[r2SCAN and r2SCAN+rVV10] BaAs (space group P-62m): maximum polar LO phonon wavenumber = 169 cm-1
[r2SCAN and HSE06] SrAg₂ZnF₈ (space group P1̄, triclinic): static k value = 7.9
[r2SCAN+rVV10] FeZr6Cl14 (space group Cmce), at 600 K: lattice thermal conductivity κ_L of an individual 100 nm crystallite along the a axis = 0.69 W m⁻¹ K⁻¹, single-grain lattice thermal conductivity κ_l (b axis, 100 nm grain) = 0.57 W m⁻¹ K⁻¹, phonon thermal conductivity in the c direction inside one 100 nm grain = 0.75 W m⁻¹ K⁻¹
[r2SCAN+SOC] PbTe₂ (space group Pa3̄, cubic) (remark: The undoped crystal's own electrons and holes change the coefficient by 10 μV/K or more up to 10¹⁹ per cm³ at 300 K, up to 10¹⁹ at 600 K and up to 10²⁰ at 900 K, and the second set's often at heavier doping and lower temperature too. Those values hang on the gap, and on giving electrons and holes the same relaxation time. r2SCAN can close a real gap. HSE06 gives these bands no gap): S_undoped(300 K) with DOS scattering = 35 μV/K, S_undoped(600 K) with DOS scattering = 71 μV/K, S_undoped(900 K) with DOS scattering = 70 μV/K